Formula; System; Method; Remark; Initial-state In 1s binding-energy shift (relative to its element's mean in the defect-free film) [eV]; Initial-state In 1s binding-energy shift (relative to the same atom without the defect) [eV]
amorphous InGaZnO4; "In atom (bonded to 5 O; 2.33 Å from the defect) at an O vacancy (charge +2; the missing O was bonded to 2 In, 1 Ga and 1 Zn; nearest metals In at 2.3 Å, In at 2.3 Å, Zn at 2.5 Å, Ga at 2.9 Å and Ga at 3.2 Å)"; r2SCAN; "not checked against measurements; a learned potential made the glass; without the cell's charged background, about 0.2 eV higher per unit of positive charge; with the core hole its sign may differ"; 0.43; 0.16